DFT results

Task: estimate the r2SCAN+rVV10 result for an O atom (in C6H13O3V; bonded to C and V) of the adsorbed product of the step O-VO(OiPr)2* + H → O-VO(OiPr)(OCMe2)* + H2 (earlier: VO(OiPr)3 binds at O-H and loses OiPr as iPrOH) on α-cristobalite SiO₂ (101) with silanol number αOH = 4.9 nm⁻² (single silanols) (surface coverage 0.61 nm⁻²) (remark: the product may have lower forms).
Answer: oxygen–carbon bond length 1.23 Å, oxygen–vanadium bond length 2.05 Å and height along the surface normal, measured from the adsorbate-free slab's topmost heavy atom 2.0 Å